DFT results

r2SCAN+rVV10 gives V_Zn (q = 0) (site 3 of 6) in Zn6MgSe7 [R3m, #160] (42 atoms per supercell, pure elements as reference) a formation enthalpy of 3.9 eV.

HSE06 predicts that V_Ge (q = 0) (4-fold site) in ZnAu4Sr2Ge3 [P-4m2, #115] (30 atoms per supercell, pure elements as reference) (remark: doubtful: it includes the strain energy of another functional's geometry) has a formation enthalpy of 1.1 eV.

PBEsol gives V_S (q = 0) (site 2 of 8) in a sheet of Mo4TiS8Se2 (30 atoms per supercell, pure elements as reference) a formation enthalpy of 2.8 eV.

r2SCAN+D3(BJ)-ATM predicts that V_Zn (q = 0) (site 4 of 4) in Zn7MgO8 [C2, #5] (32 atoms per supercell, pure elements as reference) has a formation enthalpy of 6.3 eV.

LDA gives a neutral Pt vacancy in Ir3PtAl4 [P4/mmm] (32-atom cell, from the pure elements) (remark: doubtful: it includes the strain energy of another functional's geometry) a formation enthalpy of 2.0 eV.

PBEsol gives Ir_Fe (q = 0) (next to 4 Fe and 4 Ir) in IrFe2Ti [F-43m, #216] (32 atoms per supercell, pure elements as reference) a formation enthalpy of 0.7 eV.

HSE06 predicts that Al_As (q = 0) in AlInPAs [P-4m2, #115] (32 atoms per supercell, pure elements as reference) (remark: doubtful: it includes the strain energy of another functional's geometry) has a formation enthalpy of 3.4 eV.

PBEsol gives V_Al (q = 0) in Al3MnBa [Pm-3m, #221] (40 atoms per supercell, pure elements as reference) a formation enthalpy of 2.9 eV.

SevenNet-l3i5 (machine-learned potential) gives V_As (q = 0) in MnLiAs [P4/nmm, #129] (24 atoms per supercell, pure elements as reference) a formation enthalpy of 2.3 eV.

r2SCAN+rVV10+SOC predicts that Ge_i (q = 0) in PbGe2Br6 [R-3m, #166] (36 atoms per supercell, pure elements as reference) (remark: doubtful: it includes the strain energy of another functional's geometry) has a formation enthalpy of 2.4 eV.

PBEsol gives V_Sc (q = 0) in Al3Co4Sc [P4/mmm, #123] (32 atoms per supercell, pure elements as reference) a formation enthalpy of 3.5 eV.

HSE06 gives a neutral Se vacancy (site 2 of 3) in CsKSe5 [Cm] (28-atom cell, from the pure elements) (remark: doubtful: it includes the strain energy of another functional's geometry) a formation enthalpy of 0.5 eV.

LDA gives a neutral Y interstitial in YPtSi [Pnma] (24-atom cell, from the pure elements) (remark: doubtful: it includes the strain energy of another functional's geometry) a formation enthalpy of 3.4 eV.

OFR2 predicts that V_Zn (q = 0) (next to 4 Se) in Zn3Hg2Se4Te [R3m, #160] (40 atoms per supercell, pure elements as reference) (remark: doubtful: it includes the strain energy of another functional's geometry) has a formation enthalpy of 2.9 eV.

r2SCAN+rVV10 gives V_Fe (q = 0) (site 3 of 3) in IrFe7 [I4/mmm, #139] (32-atom host supercell, Ir-rich regime) a formation enthalpy of 2.2 eV.

r2SCAN gives N_i (q = 0) in RhMgSi2 [Cmcm, #63] (32 atoms per supercell, pure elements as reference) a formation enthalpy of -0.4 eV.

HSE06 predicts that O_i (q = 0) in potassium tetrafluoromanganate(III) (KMnF4) [P21/c, #14] (24 atoms per supercell, pure elements as reference) (remark: doubtful: it includes the strain energy of another functional's geometry) has a formation enthalpy of 2.8 eV.

HSE06+D3(BJ) predicts that V_Hf (q = 0) (next to 4 S and 2 Se) in TaHf3S2Se6 [P2/m, #10] (36 atoms per supercell, pure elements as reference) (remark: doubtful: it includes the strain energy of another functional's geometry) has a formation enthalpy of 6.6 eV.

r2SCAN predicts that Pd_Ru (q = 0) in PdPt4Ru [P4/mmm, #123] (54 atoms per supercell, pure elements as reference) has a formation enthalpy of 0.1 eV.

HSE06 predicts that V_Sn (q = 0) (5-fold site) in Sn3GaPd4Y2 [P-4m2, #115] (30 atoms per supercell, pure elements as reference) (remark: doubtful: it includes the strain energy of another functional's geometry) has a formation enthalpy of 1.9 eV.

r2SCAN gives V_Mo (q = 0) in Al3Zn9Mo2 [P-3m1, #164] (42 atoms per supercell, pure elements as reference) a formation enthalpy of 3.0 eV.

HSE06 predicts that V_Se (q = 0) (site 3 of 3) in Hg2Cd2SSe3 [Pm, #6] (32 atoms per supercell, pure elements as reference) (remark: doubtful: it includes the strain energy of another functional's geometry) has a formation enthalpy of 2.2 eV.

PET-MAD-S 1.6 (machine-learned potential) predicts that Sn_Ag (q = 0) in SnAg3 [P63/mmc, #194] (24-atom host supercell, Sn-rich regime) has a formation enthalpy of 0.6 eV.

PBEsol predicts that a neutral As vacancy (site 2 of 3) in Ga3Al4As7 [R3] (28-atom cell, from the pure elements) has a formation enthalpy of 3.6 eV.

r2SCAN+rVV10 predicts that B_i (q = 0) in Cu3NiSr2Si2 [P3m1, #156] (32 atoms per supercell, pure elements as reference) (remark: doubtful: it includes the strain energy of another functional's geometry) has a formation enthalpy of 1.3 eV.

vdW-DF2 predicts that a neutral Zr vacancy (14-fold site) in Zr6RhAs2 [P31m] (27-atom cell, from the pure elements) (remark: doubtful: it includes the strain energy of another functional's geometry) has a formation enthalpy of 1.0 eV.

r2SCAN predicts that V_Si (q = 0) (site 6 of 6) in SiSn [Pmm2, #25] (24-atom host supercell, Si-rich regime) has a formation enthalpy of 3.0 eV.

r2SCAN predicts that V_Sb (q = 0) in USbTe [P4/nmm, #129] (24 atoms per supercell, pure elements as reference) (remark: doubtful: it includes the strain energy of another functional's geometry) has a formation enthalpy of 1.2 eV.

r2SCAN gives Nb_Ta (q = 0) (next to 8 Ta) in Nb2Ta5Ti [I4/mmm, #139] (32 atoms per supercell, pure elements as reference) a formation enthalpy of 0.0 eV.

r2SCAN gives Cu_i (q = 0) in Ge5Si2C [Cmm2, #35] (32 atoms per supercell, pure elements as reference) a formation enthalpy of 1.4 eV.

HSE06 predicts that H_i (q = 0) in ZrMg3 [P4/mmm, #123] (32-atom host supercell, Zr-rich regime) (remark: doubtful: it includes the strain energy of another functional's geometry) has a formation enthalpy of -0.8 eV.

r2SCAN predicts that a neutral Zn vacancy in ZnB2CrO6 [R-3] (40-atom cell, from the pure elements) has a formation enthalpy of 5.5 eV.